1. gaseous H2SO4, name: sulfuric acid: ωB97X-D3(BJ) shortest S–O bond 1.417 angstrom, longest S-O bond 1.583 angstrom, R_O–H 0.968 angstrom